DFT results

wurtzite Al0.86Sc0.14N(0001) film sandwiched between two Ta(111) electrodes under short-circuit boundary conditions, 8 cation monolayers, alloy ordered with zigzag chains of the minor cation, misfit taken up by straining the bcc Ta, atomically abrupt interfaces, no domain walls by PBEsol on r2SCAN+rVV10 geometries (remark: the same calculation in HSE06 missed its lab check; an electrode reconstructed) => n-type SBH (polarization away from the interface) 1.38 eV, electron Schottky barrier height with polarization pointing toward the interface 1.29 eV, p-type Schottky barrier with polarisation pointing away from the interface 1.87 eV, φBp at the interface where P points from the film into the electrode 1.97 eV
O at the Σ3 (112)[1-10] coherent twin boundary in bcc W, 1.36 at/nm² of solute by RPBE (remark: the same calculation in r2SCAN missed its lab check) => segregation energy at the most stable site, relative to the most stable site in bulk W (negative = bound) -1.53 eV
trinickel silicide in Pm-3m, #221, vacancy-mediated Ta diffusion, at a Ni lattice site with a paired Ni vacancy, rich limits bounded by the pure elements or by spontaneously forming vacancies, no competing compounds included by r2SCAN (remark: this method missed its lab check; an upper bound; diffusion in real samples may be far faster) => Ea for diffusion, equilibrium cv, Ni-rich 2.34 eV, Ea for diffusion, equilibrium cv, Si-rich 1.76 eV
gas-phase reaction MoH2Cp2 + cyclo[CH2SiH2CH2SiH2] → MoH(CH2SiH2CH2SiH3)Cp2, second reactant: a molecular model of a carbosilane ring of two Si; surface modeled: a low-k organosilicate by ωB97X-D3(BJ) => bond length r(Mo–H) (reactant 1, reacting bond) 1.67 Å, Mayer bond index for the Mo-H bond that reacts in the first reactant 0.84, Mo partial charge in the first reactant (Hirshfeld scheme) 0.35 e, length of the reacting Si–C bond in the second reactant 1.89 Å, Mayer bond index for the Si-C bond that reacts in the second reactant 1.03, partial atomic charge (Hirshfeld) on the reacting silicon of the second reactant 0.34 e
monoclinic hafnium(IV) oxide, N_i–Sn_Hf pair, charge 0, spin 1/2, about C1 symmetry, nucleus: O with 4 Hf at 2.13 to 2.28 Å, 3.59 Å from the atom with the most spin by HSE06 => ¹⁷O principal hyperfine coupling constant (smallest in magnitude) -2.90 MHz, intermediate-magnitude principal value of the ¹⁷O hyperfine tensor -2.96 MHz, largest-magnitude principal value of the ¹⁷O hyperfine tensor -7.25 MHz, core-polarization contribution to the ¹⁷O isotropic hyperfine coupling constant 0.92 MHz
the aqueous cleavage of the Si-N bond of SiCl(OH)2-NHSiH3 (a cluster model of nitride with leftover Cl) by F⁻, 3 further explicit waters, etchant at 1 mol/L, associative path by ωB97M-V/C-PCM//B3LYP-D4 (remark: this method missed its lab check; ωB97M-V's Si-N barriers are far below those from measured etch rates) => ΔG‡ at 25 °C (maximum rise in G from the reactants or any prior minimum) 79.8 kJ mol⁻¹, log10 of the Eyring rate constant per bond (s⁻¹) at 25 °C and 1 M etchant -1.2
zinc-blende SiGe, Fe_Si center, an ordered alloy, charge -2, spin 2, about Td symmetry, nucleus: Fe with 4 Ge at 2.43 Å, part of the defect and with the most spin by HSE06 (remark: transition-metal guests' couplings missed their lab check; the orbital term is left out, and may be large) => ⁵⁷Fe principal HFCC (least of the three by magnitude) -7.79 MHz, principal value of A(⁵⁷Fe) with the middle absolute value -7.79 MHz, largest-magnitude principal value of the ⁵⁷Fe hyperfine tensor -7.79 MHz, core-electron contribution to the iron-57 contact hyperfine constant -29.3 MHz
amorphous Ga-Zn oxide (Ga:Zn = 1:1), Ga atom (neighbours O at 1.81, 1.82, 1.83 and 1.88 Å; nearest metal Zn at 3.12 Å; 2.46 Å from the defect) at interstitial H (charge +1; as a hydroxyl; nearest metals Zn at 2.5 Å, Ga at 2.5 Å, Ga at 2.5 Å, Ga at 2.6 Å and Zn at 2.8 Å) by r2SCAN ΔSCF (remark: not checked against measurements; a learned potential made the glass; includes a lasting rearrangement of the glass; without the cell's charged background, about 0.2 eV higher per unit of positive charge) => Ga 2p core-level shift (CLS) from the mean Ga binding energy in the pristine film 0.30 eV
reaction AlH2(iPr-amd)* → AlH2* + iPr-amd* on Al-terminated NiAl(100), iPr-amd: N,N'-diisopropylacetamidinate by RPBE//rev-vdW-DF2 (remark: the barrier may be far too high, as the path may not begin at the reactant's lowest pose) => barrier height from the adsorbed reactant to the transition state 0.31 eV, transition-state energy referenced to the vapour-phase reactant -0.52 eV
hafnium zirconate in Pc, #7, V_O–Sc_Hf pair, at an O site coordinated by 2 Hf and 1 Zr (mean distance 2.11 Å), magnetic moment 1 μB in charge state -2 and 0 μB in charge state -3, metastable configuration in charge state -2 by r2SCAN (remark: the pair isn't bound at some charges; such barriers missed their lab check, and real ones can be far lower) => ΔEb for electron capture, q = -2 (classical, from potential energy curves along the configuration coordinate) 0.21 eV
rutile tin(IV) oxide in P42/mnm, #136, Ag_Sn center, μ_tot(q = 0) = 1 μB, μ_tot(q = -1) = 2 μB by HISS (remark: such values missed their lab check) => Eem^vert (e⁻ capture, initial q = 0) 1.32 eV, vertical photoionisation energy for electron release from charge state -1 3.23 eV, photon energy of vertical emission on hole capture at charge -1, if radiative 0.82 eV, vertical hole photoionization energy of the defect in charge state 0 2.73 eV
beta-gallium sesquioxide, Li_i–C_O pair, charge 0, spin 1/2, on the O site with 4 Ga at a mean 2.01 Å, about C1 symmetry, nucleus: Ga with 5 O at 1.92 to 2.12 Å and 1 C at 2.23 Å, 2.23 Å from the atom with the most spin by DD-PBE0 on HSE06 geometries (remark: this charge is never the stable one) => CQ(⁶⁹Ga) -11.1 MHz, atomic spin population (Voronoi partitioning) 0.076 electrons
Ni2Al3 in P-3m1, Fe migration by the vacancy mechanism, on Al's site, paired with a vacancy of Al by r2SCAN (remark: not checked against measurements) => solute–vacancy binding energy (positive = attractive) 0.00 eV
(110) facet of MgF2, top Mg atom (originally bonded to 5 F) carrying 1 dmae (the surface has 1 F fewer; dmae = 2-dimethylaminoethoxide), 1.58 nm² supercell by r2SCAN+rVV10 => Bader charge of the Mg atom 1.79 e, total ligand charge from Bader analysis -0.83 e, outward displacement of the Mg atom 0.23 Å, minimum bond length of the Mg atom to the surface 1.99 Å, number of surface atoms still bonded to the Mg atom 5
nitrided SiO2 on Si(001), Si atom (bonded to 1 N at 1.85 Å and 3 Si at 2.33 to 2.45 Å; bonded to the added N; 2.4 Å into the Si from the interface) at a Si dangling bond (backed by three Si) with N in place of the Si (charge 0; 1.8 Å into the Si from the interface) in a stack by HSE06 ΔSCF (remark: atoms' shifts narrowly missed their lab check; one small model of the interface; the frozen core made Si's shifts 12% too large in test molecules) => EB(Si 2p, with defect) − EB(Si 2p, same atom without defect) 1.02 eV
2H-MoSe2 in P63/mmc, Ir on Mo's site by r2SCAN+rVV10 (remark: the spin is unsure; a lower state may be missing) => unpaired electron number in the q = 0 state 1, unpaired electron number in the q = -1 state 0.0, local magnetic moment on the Ir atom in charge state 0, within its PAW sphere 0.16 μ_B